{"compound": "tetragonal ClF4NO", "space_group": "I4cm", "system": "P = 1 GPa", "method": "PBEsol+D3(BJ)", "calculated min. direct gap [eV]": 1.798}
{"compound": "trigonal Ba3HfMn2O9 (barium hafnium manganese oxide)", "space_group": "P-3m1", "system": "shear strain of +3% between the [0001] and [11-20] directions", "method": "DFT-r2SCAN", "calculated min. direct gap [eV]": 1.746}
{"compound": "monoclinic Ag2S3Si", "space_group": "P21/c", "system": "+2% [010] uniaxial strain", "method": "ωB97X", "calculated min. direct gap [eV]": 7.453}
{"compound": "triclinic AlSe2 (aluminum selenide)", "space_group": "P1", "method": "HSEsol", "calculated min. direct gap [eV]": 2.135}
{"compound": "orthorhombic GeO4Sn", "space_group": "Cmmm", "system": "ε_biax = +2.4% in the (100) plane, all other strains zero", "method": "evGW0@PBEsol", "calculated min. direct gap [eV]": 2.356}
{"compound": "orthorhombic Bi2O6Te", "space_group": "Cmce", "method": "DFT-HSE06", "calculated min. direct gap [eV]": 2.815, "median energy of optical transitions [eV]": 8.289}
{"compound": "orthorhombic BrF3Rb4", "space_group": "Pmmm", "system": "at the lattice parameters of Cs4F3Br", "method": "DFT-PBEsol", "calculated min. direct gap [eV]": 4.138}
{"compound": "rhombohedral NiZrO3 (nickel zirconium oxide)", "space_group": "R-3", "method": "DFT-HSE06", "remark": "doubtful: two programs disagree under PBEsol", "calculated min. direct gap [eV]": 5.125}